Calculated properties

formula; space group; case; theory; result
Y2LaNC2; P-3m1, no. 164; (0001) biaxial strain, ε = +2%; r2SCAN+SOC; "DOS within ~0.2 eV of EF 1.072 states/eV per atom; strain energy 10.07 meV atom⁻¹; average in-plane normal stress (+ tensile, − compressive) 4.475 GPa"
Nb2Ta2CN; P3m1, no. 156; (11-20) biaxial strain, ε = -2%; HSE12s+SOC; "DOS within ~0.2 eV of EF 0.296 states/eV per atom; strain energy 20.39 meV atom⁻¹; average in-plane normal stress (+ tensile, − compressive) -12.37 GPa"
IrRuTiMg; F-43m, no. 216; (111) biaxial strain, ε = -1%; DFT-PBEsol; "DOS within ~0.2 eV of EF 0.698 states/eV per atom; ⟨vF⟩ 4.427 10⁵ m/s; strain energy 3.007 meV atom⁻¹; average in-plane normal stress (+ tensile, − compressive) -3.451 GPa"
Ta3Rh; Fm-3m; -; DFT-PBEsol; "DOS within ~0.2 eV of EF 0.534 states/eV per atom; ⟨vF⟩ 3.451 10⁵ m/s"